DFT results

| formula | space group | functional | calculated bandgap [eV] |
|---|---|---|---|
| Lu2Mo2C3 | C2/m | MGGAC | 0.0 |